| compound | symmetry | theory | result |
|---|---|---|---|
| AuInS2 | #72 | r²SCAN+rVV10 | mean energy of the filled sulfur 3p states measured from the valence band edge -3.32 eV |
| Cs2CaMgP2 | P-4m2 | HSE | calculated minimum direct energy gap 2.32 eV; calculated E_gap with SO coupling 2.16 eV |